First-principles data

Task: estimate the r2SCAN+rVV10 result for Cs2KTaPo4 (I-42m).
Answer: valence-band hole effective mass within the ab plane 0.76 mₑ and c-axis hole mass m_h,c 1.1 mₑ